Calculated properties

formula & space group & method & bulk modulus B$_{0}$ [GPa] \\
\hline
trigonal MgHg$_{5}$S$_{3}$Se$_{3}$ & P3m1, #156 & PET-MAD-S 1.6+D3(BJ) (machine-learned potential) & 53 \\